Computed values

Q: What does HISS give for InAg2Ca in Fm-3m, cubic?
A: The volume is 22.0 Å³ per atom.

Q: What does LC-ωPBE give for ordered AlP0.25As0.75 in R3m, rhombohedral (under 6 GPa)?
A: The computed band gap is 6.86 eV.

Task: estimate the HSE06 result for MgCd4S2Se3 in R3m.
Answer: lowest optical phonon at the zone centre (negative if imaginary) 26.75 cm⁻¹

Task: estimate the r2SCAN result for SnPbHgO2Cl2 in Cm.
Answer: hole mass (harmonic mean over directions) 1.230 m_e and highest zone-centre vibration of the computed cell 524.6 cm⁻¹

Q: What does PBEsol give for GePb2Si2C4Sn in P1 (+1% uniaxial strain along [001])?
A: The volume is 16.1 Å³ per atom.

Task: estimate the MACE-MPA-0 (machine-learned potential) result for Zn2HgSTe2 in Imm2.
Answer: shear modulus (Hill average) 18.08 GPa, Young's modulus (Hill average) 47.82 GPa, Poisson's ratio (Hill average) 0.323, longitudinal speed of sound in a polycrystal 3.403 km/s, transverse speed of sound in a polycrystal 1.741 km/s and elastic Debye temperature 189.6 K

Task: estimate the r2SCAN result for cubic monocalcium silicate perovskite in Pm-3m, cubic (+2% [001] uniaxial strain).
Answer: energy relative to the unstrained cell 3.063 meV/atom and uniaxial stress, positive in tension 5.269 GPa

Q: What does PBEsol give for GaAl4As2N3 in C2?
A: The hole mass (harmonic mean over directions) is 1.010 m_e.